DFT results

[r2SCAN ΔSCF on r2SCAN+rVV10 geometries] amorphous SiO2 surface at a coverage of 4.1 Si-CH3 groups per nm², C atom (in a molecule with no bond to the surface; bonded to H, C and 2 Co) of intact adsorbed dicobalt hexacarbonyl tert-butylacetylene, θ = 0.69 nm⁻² (remark: not checked against measurements; one small patch, and a learned potential made the glass): core-level C 1s binding-energy shift (relative to C bonded to H, C and 2 Co in gaseous CCTBA) = -1.07 eV, initial-state part of the C 1s shift (relative to C bonded to H, C and 2 Co in gaseous CCTBA) = -0.48 eV, final-state (screening) part of the C 1s shift (relative to C bonded to H, C and 2 Co in gaseous CCTBA) = -0.59 eV
[PBEsol ΔSCF on r2SCAN+rVV10 geometries] uncovered (0001) face of ruthenium, C atom (bonded to H and 2 C, and to Ru of the surface) of intact adsorbed (benzene)(1,3-cyclohexadiene)ruthenium, θ = 0.99 nm⁻² (remark: not checked against measurements; partly dissociated, with a bond stretched by over 18%; at best metastable, as a reacted form is lower): core-level C 1s binding-energy shift (relative to C bonded to H, 2 C and Ru in gaseous Ru(C6H6)(chd), 1.42, 1.42 and 2.21 Å from its heavy neighbours, after adding the adsorbate-free surface's work function) = -1.47 eV